Calculated properties

We ran r2SCAN+rVV10 on the (110) face of chalcopyrite AgAlSe2 and found that its γ_surf is 0.54 J/m^2. When the (10-1) face of Fe3Al2Ge [#12] is calculated with r2SCAN+rVV10, the γ_surf is 1.63 J/m^2. We ran r2SCAN on the (130) face of KBi5Nb4O18 [#8] and found that its γ_surf is 0.84 J/m^2. When the (103) surface of Ti2NbPd [P4/mmm] is calculated with r2SCAN, the γ_surf is 2.09 J/m^2. We ran r2SCAN on the (010) face of ThNi5Si3 [#62] (ISPIN = 1) and found that its γ_surf is 1.89 J/m^2. When the (111) surface of Ho2Sn2O7 [Fd-3m] is calculated with r2SCAN (remark: may be polar), the γ_surf is 1.63 J/m^2. When the (-111) face of MnGa7Al24N32 [#8] is calculated with r2SCAN, the γ_surf is 2.29 J/m^2. We ran r2SCAN on the (010) face of Sc6IrAg5 [#65] and found that its γ_surf is 1.20 J/m^2. When the (11-22) face of Pt9Ga3B4 [#190] is calculated with r2SCAN, the γ_surf is 1.39 J/m^2. When the (110) face of Hg4Te3S [#115] is calculated with r2SCAN, the γ_surf is 0.10 J/m^2. When the (112) surface of LaPd2Al2 [P4/nmm] is calculated with r2SCAN+rVV10, the γ_surf is 1.39 J/m^2. When the (113) face of Pd7Se2 [#14] is calculated with r2SCAN+rVV10, the γ_surf is 1.30 J/m^2. We ran r2SCAN on the (031) face of W2OsB2 [#58] and found that its γ_surf is 2.67 J/m^2. We ran PBEsol on the (01-12) face of Sc5Hf3N8 [#166] and found that its γ_surf is 1.56 J/m^2. When the (001) face of AgCu2PSe4 [#121] is calculated with r2SCAN (remark: may be polar), the γ_surf is 0.64 J/m^2. When the (101) face of SbXe8I7F56 [#79] is calculated with r2SCAN+rVV10, the γ_surf is 0.15 J/m^2. When the (0001) face of PbInO2 [#166] is calculated with r2SCAN, the γ_surf is 0.45 J/m^2. We ran r2SCAN on the (111) face of Co7ZnSi16 [#225] (ISPIN = 1) and found that its γ_surf is 1.48 J/m^2. When the (101) surface of LaNi4O(AsO3)(AsO4)2 [P1] is calculated with r2SCAN (remark: may be polar), the γ_surf is 0.70 J/m^2. When the (110) face of Y3InS6 [#36] is calculated with r2SCAN+rVV10, the γ_surf is 0.71 J/m^2. We ran r2SCAN on the (121) face of Sr8Al11SbO24Se2 [#81] (remark: may be polar) and found that its γ_surf is 1.10 J/m^2. When the (11-22) surface of Zr5Sn3O [P63/mcm] is calculated with r2SCAN+rVV10, the γ_surf is 1.63 J/m^2. When the (110) face of PtZn4 [#87] is calculated with r2SCAN, the γ_surf is 1.27 J/m^2. We ran r2SCAN+rVV10 on the (11-22) surface of MoAs [P-6m2] and found that its γ_surf is 2.02 J/m^2.